crystal & space group & case & theory & remark & distance from the Ru atom to its nearest neighbour, Ge (charge -2) [Å] \\
\hline
GeAsSe & #52 & ruthenium interstitial & DD-RSH-CAM & the guest may have taken a host atom's site & 2.31 \\